First-principles data

formula  symmetry  method  remark  result
Ir$_3$Fe  I4/mmm, No. 139  r²SCAN  -  magnetization 0.93 T; abs(P(E$_F$)) 55 %; ferromagnetic stabilization energy relative to the lowest competing magnetic order 62 meV per magnetic atom
FeCaO$_3$  Pnma, No. 62  r²SCAN  the magnetic order is undecided  magnetization 0.86 T; abs(P(E$_F$)) 2 %; ferromagnetic stabilization energy relative to the lowest competing magnetic order 1 meV per magnetic atom
OsInBa$_2$O$_6$  Fm-3m, No. 225  r²SCAN  -  magnetization 0.00 T; ferromagnetic stabilization energy relative to the lowest competing magnetic order -33 meV per magnetic atom